Computed values

crystal, space group, functional, result
Cl6CoNaY, P-31c, r2SCAN+U+rVV10 shifted to the HSE06 gap, direct absorption edge (α = 1 μm⁻¹) 4.58 eV; theoretical energy difference ΔE (absorption onset minus band gap) 0.04 eV; direct absorption edge (α = 10 μm⁻¹) 5.58 eV; α_dir(589 nm) 0.00 per μm; η_max of an ideal 0.5 μm thick solar cell (direct transitions only) 0.0 %
F4NiSn, P-1, HSE06 hybrid DFT, theoretical E_gap 4.29 eV
Cl7SeTa3, P3m1, r2SCAN+rVV10, E_hull 0.0 meV/atom; cohesive energy 4.88 eV per atom; mass density 5.75 g/cm3; SOC-corrected formation energy -1.521 eV per atom
K2O6PaPt, Fm-3m, r2SCAN meta-GGA, R at λ = 450 nm 18 %; R at λ = 550 nm 13 %; R at λ = 633 nm 11 %; R at λ = 650 nm 10 %
Rb2TcI4Br2, C2/m, r2SCAN+rVV10 shifted to the HSE06 gap, refractive index at 589 nm in a direction 11° from the a axis 2.41; refractive index along the b axis at 589 nm 2.71; index of refraction at 589 nm for light polarized 54° from the c-axis 2.78
C28H46Ni, P-1, r2SCAN+rVV10, theoretical min. direct gap 3.12 eV
Ca2Ge3, Cmcm, r2SCAN meta-GGA, resistivity–mean free path product along the worst axis 39.9 ×10⁻¹⁶ Ω m²
ordered Mg0.5Cd0.5Se, I-42d, r2SCAN+rVV10, average electron effective mass 0.18 m0
HgNi2S3, P-3m1, r2SCAN meta-GGA, Drude plasma energy ħΩ_p 2.40 eV; rms Fermi velocity ⟨v_F²⟩^(1/2) 4.68 ×10⁵ m/s; λ × ρ0 42.6 ×10⁻¹⁶ Ω m²; lowest free-carrier plasma energy 2.16 eV; maximum Drude plasma frequency 2.51 eV; resistivity–mean free path product along the best axis 38.2 ×10⁻¹⁶ Ω m²
Fe2Rh3Ir4, C2/m, r2SCAN meta-GGA, number of electrons in occupied 3d states per Fe atom 6.5; centre of gravity of the occupied Fe 3d states with respect to the Fermi energy -3.59 eV; number of electrons in occupied 4d states per Rh atom 8.2; centre of gravity of the occupied Rh 4d states with respect to the Fermi energy -3.17 eV; number of electrons in occupied 5d states per Ir atom 7.9; centre of gravity of the occupied Ir 5d states with respect to the Fermi energy -3.73 eV
Nb2Rh5Si, Pbam, r2SCAN meta-GGA, Bader partial charge averaged over Nb sites 1.47 e; Bader partial charge averaged over Rh sites -0.71 e; Bader partial charge averaged over Si sites 0.60 e
Au4Sn4Zr3, I-42m, r2SCAN meta-GGA, me* (DOS) 1.5 m0; Nc at 300 K 4.5e+19 per cm³; energy separation to the next conduction band 0.00 eV; mh 0.53 m0; hole DOS mass mdh 1.5 m0; valence-band effective DOS at 300 K 4.8e+19 per cm³
NaCeSeS, R3m, HSE06 hybrid DFT, theoretical min. direct gap 2.94 eV
Nd3Pt2, R-3, r2SCAN meta-GGA, elastic constant C11 90.3 GPa; elastic constant C12 66.2 GPa; elastic constant C13 60.5 GPa; elastic constant C33 97.4 GPa; elastic constant C44 14.8 GPa; elastic constant C14 -6.0 GPa
Cr3Te8V, P-1, r2SCAN+rVV10, local magnetic moment on V 1.48 μ_B
AlF8Pb2Tl, P-1, r2SCAN meta-GGA, theoretical min. direct gap 4.60 eV; theoretical Eg (with SOC) 4.33 eV